Q: What does r2SCAN+D3(BJ) give for neutral antisite Zr on the In sublattice (Zr_In) in InPdTiZr (space group No. 99) (32-atom simulation cell)?
A: The mean density of states in a window of roughly ±0.4 eV centred on EF is 0.997 states/eV per atom.